Calculations on an In atom (neighbours O at 2.06, 2.07, 2.16, 2.23 and 2.31 Å; nearest metal Zn at 3.20 Å; 3.67 Å from the defect) at an O vacancy (charge +2; the missing O was bonded to 2 In and 2 Zn; nearest metals Zn at 2.1 Å, Zn at 2.2 Å, In at 2.3 Å, In at 2.8 Å and In at 3.3 Å) in amorphous indium zinc oxide with an atomic In:Zn ratio of 1:1 with r²SCAN ΔSCF (remark: not checked against measurements; a learned potential made the glass; without the cell's charged background, about 0.2 eV higher per unit of positive charge) yield an In 3d core-level shift (CLS) from the mean In binding energy in the pristine film of 0.58 eV.
With PBEsol ΔSCF on HSE06 geometries, we obtain for an In atom (bonded to 6 O at 2.03 to 2.27 Å; bonded to the added O; 4.6 Å into the amorphous InGaZnO4 from the interface) at interstitial O (charge -2; 3.6 Å into the amorphous InGaZnO4 from the interface) in a stack of bilayer of a-SiO2 on top of a-InGaZnO4 (remark: atoms' shifts narrowly missed their lab check; one small model of the interface; includes a wider rearrangement of the stack) an In 3d binding energy shift with respect to the same atom without the defect of -0.83 eV, an initial-state In 3d binding energy shift relative to the same atom in the defect-free structure of -0.85 eV and a final-state relaxation contribution to the In 3d BE shift vs. the same atom with no defect of 0.02 eV.
Calculations on an In atom (neighbours O at 2.06, 2.16, 2.19 and 2.25 Å; H at 1.76 Å; nearest metal Zn at 3.12 Å; 1.76 Å from the defect) at interstitial H (charge -1; as H on metal; nearest metals In at 1.8 Å, In at 2.8 Å, Zn at 2.9 Å, Ga at 3.2 Å and In at 3.2 Å) in amorphous In-Ga-Zn oxide (In:Ga:Zn = 10:1:1) with HSE06 ΔSCF on r²SCAN geometries (remark: not checked against measurements; a learned potential made the glass; usually not the lowest form at this charge; includes a lasting rearrangement of the glass; without the cell's charged background, about 0.2 eV higher per unit of positive charge) yield an In 3d core-level shift (CLS) from the mean In binding energy in the pristine film of 0.03 eV.
Calculations on the P(In)–O(P) center in zinc-blende indium phosphide (charge +1, atom: In with 1 O at 2.17 Å and 3 P at 2.55 to 2.58 Å, 2.2 Å from the defect) with PBEsol ΔSCF on r²SCAN geometries (remark: such values missed their lab check, which had only other elements; one k-point can split like atoms by about 0.3 eV) yield a ΔBE(In 3d) vs. defect-free bulk of 0.33 eV.
With LAK ΔSCF on r²SCAN geometries, we obtain for an In atom (neighbours O at 2.15, 2.17, 2.21, 2.25 and 2.30 Å; H at 1.88 Å; nearest metal In at 3.07 Å; 1.88 Å from the defect) at an O vacancy holding one H (charge +1; as H on metal; the missing O was bonded to 3 In; nearest metals In at 1.9 Å, In at 2.0 Å, In at 2.1 Å, Zn at 3.5 Å and In at 3.5 Å) in amorphous indium zinc oxide with an atomic In:Zn ratio of 5:1 (remark: not checked against measurements; a learned potential made the glass; without the cell's charged background, about 0.2 eV higher per unit of positive charge) an In 3d core-level shift (CLS) from the mean In binding energy in the pristine film of 0.17 eV.
With LAK ΔSCF on r²SCAN geometries, we obtain for an In atom (neighbours O at 2.07, 2.08, 2.23, 2.23, 2.29 and 2.32 Å; nearest metal Ga at 3.00 Å; 2.61 Å from the defect) at interstitial H (charge +1; as a hydroxyl; nearest metals Ga at 2.5 Å, In at 2.6 Å, In at 2.6 Å, In at 2.8 Å and Zn at 3.2 Å) in amorphous In-Ga-Zn oxide (In:Ga:Zn = 2:3:1) (remark: not checked against measurements; a learned potential made the glass; includes a lasting rearrangement of the glass; without the cell's charged background, about 0.2 eV higher per unit of positive charge) an In 3d core-level shift (CLS) from the mean In binding energy in the pristine film of 0.12 eV.
With HSE06 ΔSCF on r²SCAN geometries, we obtain for an In atom (neighbours O at 2.10, 2.17, 2.18, 2.18 and 2.26 Å; nearest metal In at 3.27 Å) in amorphous In-Ga-Zn oxide (In:Ga:Zn = 3:1:1) (defect-free, quenched sample 8) (remark: not checked against measurements; a learned potential made the glass) an In 3d core-level shift (CLS) from the mean In binding energy in the pristine film of 0.43 eV.
Calculations on an In atom (with a share of the trapped electrons; neighbours O at 2.10, 2.13, 2.30 and 2.34 Å; nearest metal In at 3.08 Å; 1.76 Å from the defect) at an O vacancy (charge 0; the missing O was bonded to 4 In; nearest metals In at 1.8 Å, In at 2.0 Å, In at 2.4 Å, In at 2.7 Å and In at 3.6 Å) in amorphous In-Ga-Zn oxide (In:Ga:Zn = 4:1:1) with HSE06 ΔSCF on r²SCAN geometries (remark: not checked against measurements; a learned potential made the glass; it may ionize in a larger cell) yield an In 3d core-level shift (CLS) from the mean In binding energy in the pristine film of -0.67 eV.
With r²SCAN ΔSCF, we obtain for an In atom (neighbours O at 2.05, 2.08, 2.11, 2.12 and 2.24 Å; nearest metal Ga at 3.15 Å) in amorphous indium gallium oxide with an atomic In:Ga ratio of 3:1 (undefected host, quenched structure no. 7) (remark: not checked against measurements; a learned potential made the glass) an In 3d core-level shift (CLS) from the mean In binding energy in the pristine film of -0.18 eV.
With LAK ΔSCF on r²SCAN geometries, we obtain for an In atom (with a share of the trapped electrons; neighbours O at 2.08, 2.16 and 2.19 Å; H at 2.24 Å; nearest metal Zn at 2.56 Å; 1.97 Å from the defect) at an O vacancy with one H 3.7 Å away (charge -1; as H on metal; the missing O was bonded to 2 In and 2 Zn; the metals nearest to the vacant site are Zn at 1.8 Å, In at 2.0 Å, Zn at 2.3 Å, In at 2.7 Å and In at 3.4 Å) in a-In–Ga–Zn–O with cation ratio In:Ga:Zn = 5:1:6 (remark: not checked against measurements; a learned potential made the glass; it may ionize in a larger cell; metals trap two of the electrons, and in HSE06 such forms are almost never as stable as charge +1; without the cell's charged background, about 0.2 eV higher per unit of positive charge) an In 3d core-level shift (CLS) from the mean In binding energy in the pristine film of -0.77 eV.
With HSE06 ΔSCF on r²SCAN geometries, we obtain for an In atom (neighbours O at 2.10, 2.14, 2.14 and 2.18 Å; H at 1.90 Å; nearest metal Ga at 3.20 Å; 1.9 Å from the defect) at interstitial H (charge -1; as H on metal; nearest metals In at 1.9 Å, In at 2.1 Å, Ga at 2.8 Å, In at 3.0 Å and Ga at 3.0 Å) in a-In–Ga–Zn–O with cation ratio In:Ga:Zn = 1:4:1 (remark: not checked against measurements; a learned potential made the glass; usually not the lowest form at this charge; without the cell's charged background, about 0.2 eV higher per unit of positive charge) an In 3d core-level shift (CLS) from the mean In binding energy in the pristine film of 0.17 eV.
Calculations on an In atom (neighbours O at 2.15, 2.18, 2.18 and 2.25 Å; H at 1.68 Å; nearest metal Ga at 2.84 Å; 1.68 Å from the defect) at an O vacancy holding one H (charge -1; as H on metal; the missing O was bonded to 1 In and 2 Ga; nearest metals Ga at 1.4 Å, Ga at 1.6 Å, In at 2.4 Å, Ga at 2.8 Å and Ga at 3.4 Å) in amorphous indium gallium oxide with an atomic In:Ga ratio of 1:5 with LAK ΔSCF on r²SCAN geometries (remark: not checked against measurements; a learned potential made the glass; metals trap two of the electrons, and in HSE06 such forms are almost never as stable as charge +1; without the cell's charged background, about 0.2 eV higher per unit of positive charge) yield an In 3d core-level shift (CLS) from the mean In binding energy in the pristine film of -0.25 eV.
With r²SCAN ΔSCF, we obtain for an In atom (with a share of the trapped electrons; neighbours O at 2.11, 2.31, 2.34 and 2.34 Å; nearest metal Zn at 2.61 Å; 2.2 Å from the defect) at an O vacancy holding one H (charge -1; as H on metal; the missing O was bonded to 1 In and 3 Zn; nearest metals Zn at 1.9 Å, Zn at 2.1 Å, Zn at 2.1 Å, In at 2.2 Å and Zn at 3.1 Å) in amorphous indium zinc oxide with an atomic In:Zn ratio of 1:3 (remark: not checked against measurements; a learned potential made the glass; it may ionize in a larger cell; metals trap two of the electrons, and in HSE06 such forms are almost never as stable as charge +1; without the cell's charged background, about 0.2 eV higher per unit of positive charge) an In 3d core-level shift (CLS) from the mean In binding energy in the pristine film of -0.29 eV.
With r²SCAN ΔSCF, we obtain for an In atom (with a share of the trapped electrons; neighbours O at 2.19, 2.22, 2.28 and 2.42 Å; nearest metal Ga at 2.94 Å; 1.74 Å from the defect) at an O vacancy (charge 0; the missing O was bonded to 3 In; nearest metals In at 1.7 Å, In at 2.0 Å, In at 2.2 Å, In at 3.2 Å and In at 3.3 Å) in amorphous In-Ga oxide (In:Ga = 2:1) (remark: not checked against measurements; a learned potential made the glass) an In 3d core-level shift (CLS) from the mean In binding energy in the pristine film of -0.11 eV.
Calculations on an In atom (with a share of the trapped electrons; neighbours O at 2.10, 2.14, 2.21 and 2.22 Å; nearest metal Zn at 3.10 Å; 1.92 Å from the defect) at an O vacancy (charge 0; the missing O was bonded to 3 In; nearest metals In at 1.9 Å, In at 1.9 Å, In at 2.3 Å, Zn at 3.5 Å and Zn at 3.5 Å) in a-In–Ga–Zn–O with cation ratio In:Ga:Zn = 3:1:2 with LAK ΔSCF on r²SCAN geometries (remark: not checked against measurements; a learned potential made the glass) yield an In 3d core-level shift (CLS) from the mean In binding energy in the pristine film of -0.35 eV.
With r²SCAN ΔSCF, we obtain for an In atom (with a share of the trapped electrons; neighbours O at 2.05, 2.12 and 2.35 Å; nearest metal In at 2.77 Å; 2.67 Å from the defect) at interstitial H (charge -1; as a hydroxyl; nearest metals Zn at 2.4 Å, Zn at 2.5 Å, In at 2.7 Å, In at 2.8 Å and In at 3.0 Å) in amorphous indium zinc oxide with an atomic In:Zn ratio of 2:1 (remark: not checked against measurements; a learned potential made the glass; metals trap two of the electrons, and in HSE06 such forms are almost never as stable as charge +1; includes a lasting rearrangement of the glass; without the cell's charged background, about 0.2 eV higher per unit of positive charge) an In 3d core-level shift (CLS) from the mean In binding energy in the pristine film of 0.00 eV.
Calculations on an In atom (neighbours O at 2.07, 2.16, 2.18, 2.29, 2.30 and 2.33 Å; nearest metal In at 3.29 Å) in a-In–Ga–Zn–O with cation ratio In:Ga:Zn = 3:2:1 (undefected host, quenched structure no. 6) with r²SCAN ΔSCF (remark: not checked against measurements; a learned potential made the glass) yield an In 3d core-level shift (CLS) from the mean In binding energy in the pristine film of -0.08 eV.
Calculations on the metal atom (of those within 4 Å) whose 1s level changes most at an O vacancy (charge +2) in amorphous In-Ga-Zn oxide (In:Ga:Zn = 2:1:2) with r²SCAN ΔSCF (remark: not checked against measurements; a learned potential made the glass; without the cell's charged background, about 0.2 eV higher per unit of positive charge; some sites include a lasting rearrangement of the glass) yield an In 3d XPS binding-energy shift from the element's average in the defect-free film (mean over the 6 sites 4-fold coordinated by O) of 0.68 eV, an In 3d XPS binding-energy shift from the element's average in the defect-free film (mean over the 6 sites 5-fold coordinated by O) of 0.45 eV, an In 3d XPS binding-energy shift from the element's average in the defect-free film (mean over the 3 sites 6-fold coordinated by O) of 0.49 eV, an average Zn 2p binding energy shift for 12 sites occupied by Zn, with respect to the Zn average in the defect-free film of 0.31 eV, a Zn 2p CLS (min. of 12 Zn sites, site BE minus average Zn BE in the defect-free film) of -0.94 eV and a Zn 2p chemical shift with respect to the average Zn 2p binding energy in the defect-free film, highest of 12 sites where that atom is zinc of 1.17 eV.